Relaxed structures from a DFT study of Si(OEt)4 adsorbed on a free monolayer of WS2

They can include metastable forms and reference structures, such as a clean host or a free molecule. Learned potentials proposed many of the starting structures, and made any amorphous part.

A slab (C8H20O4S32SiW16), relaxed in r2SCAN+rVV10 with the first atom held:
81
Lattice="12.6823 0 0 -6.3411 10.9832 0 0 0 27" pbc="T T F"
S 1.585 0.915 5
S 4.758 0.914 5.006
S 7.924 0.914 5.008
S 11.095 0.915 5.001
S -0.002 3.664 5.002
S 3.17 3.662 5.003
S 6.342 3.66 5.009
S 9.51 3.663 5.008
S -1.586 6.408 5.009
S 1.584 6.408 5.009
S 4.755 6.407 5.008
S 7.926 6.406 5.009
S -3.171 9.153 5.008
S 0 9.152 5.01
S 3.168 9.151 5.008
S 6.341 9.151 5.006
W 0 1.832 6.562
W 3.17 1.829 6.563
W 6.34 1.83 6.572
W 9.511 1.83 6.566
W -1.585 4.576 6.569
W 1.583 4.575 6.567
W 4.755 4.576 6.568
W 7.926 4.576 6.572
W -3.172 7.322 6.571
W -0.001 7.322 6.573
W 3.17 7.321 6.571
W 6.34 7.321 6.57
W -4.757 10.071 6.568
W -1.585 10.069 6.57
W 1.585 10.068 6.572
W 4.755 10.068 6.566
S 1.582 0.923 8.127
S 4.751 0.917 8.133
S 7.928 0.916 8.134
S 11.101 0.917 8.121
S -0.001 3.657 8.13
S 3.169 3.655 8.122
S 6.338 3.661 8.134
S 9.513 3.659 8.133
S -1.587 6.405 8.134
S 1.585 6.403 8.134
S 4.755 6.405 8.134
S 7.925 6.408 8.135
S -3.172 9.155 8.129
S -0.001 9.153 8.135
S 3.171 9.153 8.133
S 6.339 9.154 8.13
H 1.648 4.255 10.473
H -4.987 10.217 10.495
H 4.842 10.374 10.651
H 10.392 1.777 10.789
H 4.146 4.166 10.83
H -3.338 10.717 10.9
H -3.593 8.242 11.098
O -0.293 1.734 11.151
C -4.255 10.275 11.31
C 2.091 3.971 11.435
C 11.066 1.353 11.538
O 2.18 2.544 11.495
H 3.429 5.653 11.473
C 3.47 4.567 11.588
C 4.568 10.831 11.604
H 3.53 10.569 11.824
C -3.989 8.9 11.875
Si 0.996 1.634 12.14
H 1.425 4.339 12.224
O 1.58 0.132 12.344
H 7.771 8.463 12.261
H 5.204 10.406 12.383
H 10.826 1.81 12.503
H 3.884 4.336 12.571
H -3.264 8.954 12.688
O 0.505 2.14 13.604
H 3.189 2.175 14.166
C 1.165 1.833 14.833
H 2.393 3.604 14.846
H 1.284 0.748 14.916
C 2.508 2.523 14.945
H 0.495 2.163 15.63
H 2.961 2.312 15.915

A slab (C8H20O4S32SiW16), relaxed in r2SCAN+rVV10 with the first atom held:
81
Lattice="12.6823 0 0 -6.3411 10.9832 0 0 0 27" pbc="T T F"
S 1.585 0.915 5
S 4.754 0.915 5.002
S 7.923 0.915 5
S 11.095 0.916 4.995
S -0.001 3.662 4.994
S 3.169 3.661 5
S 6.338 3.66 5.001
S 9.506 3.66 4.994
S -1.587 6.409 4.994
S 1.585 6.407 4.999
S 4.754 6.407 5.001
S 7.924 6.407 5
S -3.171 9.154 5
S -0.002 9.155 5
S 3.167 9.152 5.001
S 6.34 9.152 4.999
W -0.002 1.833 6.558
W 3.169 1.83 6.563
W 6.339 1.831 6.564
W 9.509 1.832 6.559
W -1.589 4.575 6.554
W 1.581 4.577 6.56
W 4.754 4.577 6.562
W 7.925 4.576 6.561
W -3.172 7.322 6.56
W -0.001 7.322 6.559
W 3.169 7.322 6.564
W 6.339 7.322 6.563
W -4.758 10.067 6.561
W -1.587 10.068 6.564
W 1.584 10.068 6.564
W 4.755 10.068 6.559
S 1.582 0.914 8.123
S 4.754 0.916 8.128
S 7.927 0.917 8.125
S 11.096 0.918 8.115
S -0.01 3.664 8.119
S 3.167 3.663 8.122
S 6.34 3.662 8.126
S 9.511 3.66 8.123
S -1.584 6.403 8.114
S 1.581 6.406 8.126
S 4.754 6.407 8.126
S 7.927 6.407 8.125
S -3.173 9.151 8.126
S -0.002 9.151 8.126
S 3.171 9.155 8.126
S 6.339 9.153 8.124
H 1.208 2.554 10.469
H -2.807 5.413 10.509
H 12.309 0.206 10.732
H 9.872 0.842 10.727
H -1.43 7.507 10.826
H 1.753 4.178 10.915
H 3.639 2.546 11.004
O 10.971 2.493 11.155
C 1.601 3.16 11.295
C 10.55 1.174 11.517
O -1.073 5.004 11.55
C -2.338 5.666 11.467
H -3.077 7.685 11.452
C -2.13 7.157 11.587
C 11.72 0.222 11.652
C 2.895 2.57 11.803
H 5.02 10.192 11.847
H 2.735 1.55 12.157
Si -0.935 3.504 12.166
H -3.002 5.307 12.262
O 0.648 3.19 12.355
H 12.375 0.521 12.473
H 9.981 1.221 12.451
H 3.291 3.164 12.628
H -1.724 7.413 12.567
O -1.624 3.333 13.628
H -0.234 5.622 14.222
H -0.032 3.239 14.941
C -1.015 3.714 14.863
H -1.869 5.693 14.902
C -0.89 5.217 14.994
H -1.651 3.309 15.654
H -0.472 5.476 15.969

A slab (C8H20O4S32SiW16), relaxed in r2SCAN+rVV10 with the first atom held:
81
Lattice="12.6823 0 0 -6.3411 10.9832 0 0 0 27" pbc="T T F"
S 1.585 0.915 5
S 4.754 0.918 4.999
S 7.924 0.916 4.997
S 11.095 0.916 4.998
S -0.001 3.664 5.002
S 3.167 3.662 5.003
S 6.339 3.663 5
S 9.511 3.662 5.001
S -1.587 6.407 5.003
S 1.584 6.408 5.004
S 4.753 6.409 5.002
S 7.925 6.408 5.001
S -3.173 9.152 4.999
S -0.001 9.153 4.998
S 3.17 9.153 5
S 6.341 9.153 5.001
W -0.002 1.831 6.561
W 3.169 1.831 6.564
W 6.341 1.83 6.561
W 9.508 1.83 6.561
W -1.587 4.576 6.565
W 1.584 4.577 6.567
W 4.753 4.578 6.563
W 7.926 4.577 6.562
W -3.172 7.323 6.564
W -0.001 7.324 6.564
W 3.169 7.324 6.565
W 6.34 7.322 6.564
W -4.756 10.069 6.563
W -1.588 10.069 6.559
W 1.585 10.07 6.56
W 4.755 10.069 6.561
S 1.582 0.916 8.127
S 4.756 0.913 8.123
S 7.925 0.914 8.125
S 11.093 0.918 8.119
S -0.002 3.66 8.128
S 3.17 3.661 8.128
S 6.339 3.663 8.12
S 9.509 3.659 8.127
S -1.587 6.408 8.127
S 1.583 6.41 8.13
S 4.754 6.408 8.127
S 7.925 6.407 8.127
S -3.17 9.155 8.126
S -0.002 9.159 8.118
S 3.17 9.156 8.126
S 6.341 9.154 8.124
H 7.544 2.526 10.512
H 4.95 10.205 10.481
H 1.514 8.856 10.563
H 5.056 2.258 10.753
H -0.83 1.63 10.913
H -0.751 7.835 10.896
O 9.61 0.201 11.097
H -0.766 9.561 11.307
H 5.605 3.823 11.372
C 4.597 10.723 11.378
C 7.083 2.266 11.473
C 5.652 2.743 11.528
O 7.113 0.845 11.631
C -0.367 8.586 11.592
C 1.146 8.6 11.564
C 11.845 0.899 11.724
H 1.547 7.614 11.817
H 0.185 0.547 11.88
Si 8.424 0.071 12.204
H 4.578 9.989 12.193
H 7.679 2.74 12.262
H 5.207 2.511 12.497
O 1.672 9.517 12.525
H 11.5 1.393 12.633
H -0.723 8.342 12.594
O 8.972 0.724 13.588
H 7.15 0.539 14.576
C 8.214 0.68 14.801
H 2.253 9.59 15.223
H 8.324 1.657 15.28
C 2.376 10.56 15.705
H 3.433 10.708 15.928
H 1.821 10.557 16.645

The free adsorbate (C8H20O4Si), relaxed in r2SCAN+rVV10:
33
C8H20O4Si
Si -0.285 0.178 -0.001
C 1.094 -3.484 -0.57
C 0.826 -2.058 -0.987
O 0.235 -1.358 0.109
H 0.165 -3.982 -0.289
H 1.77 -3.51 0.286
H 1.552 -4.04 -1.39
H 0.146 -2.03 -1.847
H 1.753 -1.554 -1.278
C 2.205 2.973 -1.266
C 0.843 2.445 -0.885
O 0.952 1.051 -0.592
H 2.147 4.036 -1.504
H 2.912 2.838 -0.447
H 2.588 2.443 -2.139
H 0.458 2.975 -0.006
H 0.126 2.586 -1.7
C -3.048 -1.499 -1.114
C -2.871 -0.04 -0.749
O -1.539 0.404 -1.008
H -2.799 -1.663 -2.164
H -2.403 -2.131 -0.502
H -4.083 -1.807 -0.954
H -3.529 0.589 -1.353
H -3.117 0.13 0.304
C 1.095 1.28 2.886
C -0.068 0.331 2.689
O -0.779 0.615 1.483
H 0.747 2.314 2.896
H 1.594 1.074 3.835
H 1.826 1.169 2.082
H 0.276 -0.708 2.673
H -0.79 0.434 3.503
